## EtNH2 adsorbed on bare TiN(100), adsorbed as the whole molecule, 0.86 per square nanometre
vdW-DF2 results
length of the shortest adsorbate-to-surface N-Ti bond: 2.35 Å